First-principles data

With vdW-DF, we obtain for Mn<sub>4</sub>Pt<sub>2</sub>CuAg in C222, no. 21 (remark: not the ground state; doubtful: it includes the strain energy of another functional's geometry) an energy of mixing ΔE<sub>mix</sub> (reference states: Mn<sub>2</sub>PtCu and Mn<sub>2</sub>PtAg, both in space group I-4m2) of 10.52 meV atom⁻¹.